We ran r2SCAN ΔSCF on HSE06 geometries on an O atom (bonded to 1 Si at 1.63 Å and 1 Hf at 2.08 Å with an angle of 131°; 2.0 Å from the defect's centre; 0.9 Å into the amorphous HfO2 from the interface) at a Si vacancy (charge 0; 0.4 Å into the Si from the interface) in a stack of HfO2 on Si(001) (remark: atoms' shifts narrowly missed their lab check; one small model of the interface) and found that its core-level shift (CLS) of O 1s from its mean binding energy inside the pristine (defect-free) amorphous HfO$_2$ is -0.22 eV.
We ran LAK ΔSCF on r2SCAN geometries on an O atom (neighbours In at 2.19 Å (which has 6 O), In at 2.20 Å (6 O), In at 2.24 Å (6 O), In at 2.36 Å (6 O), In at 2.46 Å (6 O)) in amorphous oxide with a metal composition of In:Ga:Zn = 4:1:1 (melt-quench model no. 6, without defects) (remark: not checked against measurements; a learned potential made the glass) and found that its O 1s XPS binding energy shift vs. the mean over O atoms in the defect-free film is 0.00 eV.